Calculated properties

clean Si(001)-(2×1), neutral In atom on Si's site, periodic surface cell, 2.36 nm²
functional: r²SCAN+rVV10
remark: includes a rearrangement of the surface
mean length of the In atom's bonds to the host (in the fourth atomic layer (under a dimer row)): 2.68 Å

unpassivated clean GaN(11-20) surface, neutral In atom on Ga's site, periodic surface cell, 1.14 nm²
functional: r²SCAN+rVV10
average In-host bond distance d_avg (surface atomic layer): 2.09 angstrom
mean In–host bond distance with In in the 2nd atomic layer: 2.12 angstrom
average bond length between In in the third atomic layer and its host neighbors: 2.12 angstrom
mean length of the In atom's bonds to the host (in the fourth atomic layer): 2.11 Å
mean length of the In atom's bonds to the host (in the fifth atomic layer): 2.11 Å

clean Si(001)-2x1, Sb top layer, neutral In atom on Si's site, periodic surface cell, 2.36 nm²
functional: r²SCAN+rVV10
mean In–host bond distance with In in the 2nd atomic layer: 2.70 angstrom
mean length of the In atom's bonds to the host (in the third atomic layer (between the dimer rows)): 2.57 Å
mean length of the In atom's bonds to the host (in the fourth atomic layer (between the dimer rows)): 2.56 Å
mean length of the In atom's bonds to the host (in the fourth atomic layer (under a dimer row)): 2.52 Å
mean bond length ⟨d(In–host)⟩ for In at a site in the 6th atomic layer: 2.54 angstrom
mean length of the In atom's bonds to the host (in the ninth atomic layer): 2.53 Å

clean Ge(001)-(2×1), reaction In (adatom) + Ge (top layer) → In (top layer) + Ge (adatom) (incorporation of an adatom), periodic surface cell, 2.56 nm²
functional: r²SCAN+rVV10
⟨r⟩ of the In–host bonds with In in the adatom position: 2.96 angstrom
mean bond length ⟨d(In–host)⟩ for In in the first surface layer: 2.67 angstrom

clean AlN(10-10), reaction In (adatom) + Al (top layer) → In (top layer) + Al (adatom) (incorporation of an adatom), 1.23 nm² cell
functional: r²SCAN+rVV10
remark: includes a rearrangement of the surface
mean bond length ⟨d(In–host)⟩ for In in the first surface layer: 2.51 angstrom